Simulation summary

aluminum nitride (AlN), germanium substituting for aluminum (Ge$_{Al}$), charge 0, spin 1/2, about Cs symmetry, nucleus: Al with 4 N at 1.86 to 1.90 Å, 3.17 Å from the atom with the most spin, mean of 2 alike by r²SCAN on HSE06 geometries (remark: this charge is never the stable one; rough, as it's sensitive to the k-mesh; the isotropic part lacks core polarization) -> a$_{iso}$(²⁷Al) 12.2 MHz, ²⁷Al dipolar hyperfine coupling b (A$_∥$ = a$_{iso}$ + 2b) 1.28 MHz
alpha-alumina [R$\bar{3}$c], carbon substituting for aluminum paired with an aluminum monovacancy (C$_{Al}$–V$_{Al}$), charge -1, spin 1/2, about C1 symmetry, nucleus: Al with 6 O at 1.80 to 2.05 Å, 1.94 Å from the atom with the most spin by PBEsol on HSE06 geometries (remark: the isotropic part lacks core polarization) -> a$_{iso}$(²⁷Al) -14.2 MHz, ²⁷Al dipolar hyperfine coupling b (A$_∥$ = a$_{iso}$ + 2b) 0.52 MHz